Simulation summary

At the r²SCAN level, Al3In2N4Sb (R3m, no. 160) (remark: without LO-TO splitting) shows a highest Γ-point phonon frequency of 776 cm-1.